Computed values

## hydrogen-terminated Si0.5Ge0.5 (100)-(2×1) with singly capped dimer atoms, modified by adding 0.8 × 10¹⁴ cm⁻² of HCl, recoil ejection of Cl from the surface, PKA: outermost Cl with 1 Cl–Si bond to the surface, E_PKA = 4.99 eV, direction: outward normal, cell: 1.22 nm², temperature: 0 K, one trajectory
r²SCAN molecular dynamics results
site-projected magnetic moment of the Cl (atomic spheres) at 10.19 fs: 0.00 μB
site-projected magnetic moment of the Cl (atomic spheres) at 22.48 fs: 0.00 μB
site-projected magnetic moment of the Cl (atomic spheres) at 35.68 fs: 0.00 μB
site-projected magnetic moment of the Cl (atomic spheres) at 53.28 fs: 0.30 μB
site-projected magnetic moment of the Cl (atomic spheres) at 77.48 fs: 0.43 μB

## bare TiN(100) + 5.6 Cl/nm², recoil ejection of Cl from the surface, PKA: outermost Cl with 1 Cl–Ti bond to the surface, E_PKA = 4.23 eV, direction: outward normal, cell: 0.71 nm², temperature: 0 K, one trajectory
r²SCAN molecular dynamics results
site-projected magnetic moment of the Cl (atomic spheres) at 12.9 fs: 0.00 μB
site-projected magnetic moment of the Cl (atomic spheres) at 24.48 fs: 0.00 μB
site-projected magnetic moment of the Cl (atomic spheres) at 40.99 fs: 0.00 μB
site-projected magnetic moment of the Cl (atomic spheres) at 60.64 fs: 0.22 μB
site-projected magnetic moment of the Cl (atomic spheres) at 88.71 fs: 0.36 μB

## initially bare Si(100), with buckled dimers (p(2×2)), then modified (added Cl: 5.1 per nm²), recoil ejection of Cl from the surface, kick along the outward normal to the Cl atom, which has 1 Cl-Si bond to the surface and is outermost, 1.18 nm² cell at 0 K, one trajectory after a recoil of 5.105 eV
r²SCAN molecular dynamics results
site-projected magnetic moment of the Cl (atomic spheres) at 10.13 fs: 0.00 μB
site-projected magnetic moment of the Cl (atomic spheres) at 22.49 fs: 0.00 μB
site-projected magnetic moment of the Cl (atomic spheres) at 37.92 fs: 0.00 μB
site-projected magnetic moment of the Cl (atomic spheres) at 58.24 fs: 0.38 μB
site-projected magnetic moment of the Cl (atomic spheres) at 82.09 fs: 0.46 μB
site-projected magnetic moment of the Cl (atomic spheres) at 113.89 fs: 0.49 μB

## initially bare W(110), then modified (added Cl: 4.7 per nm²), recoil ejection of Cl from the surface, kick along the outward normal to the Cl atom, which has 3 Cl-W bonds to the surface and is outermost, 0.85 nm² cell at 0 K, one trajectory after a recoil of 4.457 eV
r²SCAN molecular dynamics results
site-projected magnetic moment of the Cl (atomic spheres) at 10.52 fs: 0.00 μB
site-projected magnetic moment of the Cl (atomic spheres) at 23.13 fs: 0.00 μB
site-projected magnetic moment of the Cl (atomic spheres) at 38.07 fs: 0.00 μB
site-projected magnetic moment of the Cl (atomic spheres) at 52.86 fs: 0.00 μB
site-projected magnetic moment of the Cl (atomic spheres) at 73.99 fs: 0.00 μB
site-projected magnetic moment of the Cl (atomic spheres) at 98.76 fs: 0.00 μB